Compound	System	Theory	Remark	Reaction energy to the adsorbed products, before desorption [eV]
W(110) with 0.9 F per nm² on its terrace	etch step *WF3 + *F → WF4(g) (the W is an adatom, and takes F from the terrace), 1.13 nm² cell	r²SCAN+rVV10	not checked against measurements	0.32